A neutral C vacancy in HfTaC2 [I41/amd] was studied in r2SCAN meta-GGA, where its change of the net moment by a vacancy equals 0.00 μB.

The (331) surface of yttrium copper oxide YCu6O8 [Fm-3m] was studied in r2SCAN meta-GGA, where its surface energy equals 0.9 J/m2.

Within r2SCAN meta-GGA, an interstitial Se atom in iron cobalt boride FeCo2B [Pnma] (remark: with one B atom pushed out of its site) is found to have a volume that one added Se atom takes up of 18.7 Å³.

The (010) surface of calcium niobium oxide CaNb2O4 [Pbcm] was studied in r2SCAN+rVV10, where its semilocal electron affinity equals 0.59 eV and its semilocal ionisation energy equals 2.09 eV.